DFT results

According to r2SCAN+rVV10, trimethylaluminium on clean GaAs(110) (coverage 0.74 per nm², intact) has a shortest Al_ads–As_surf bond distance of 2.53 Å, a shortest C_ads–Ga_surf bond distance of 2.07 Å and a largest Al-C bond length change upon adsorption of 0.333 Å.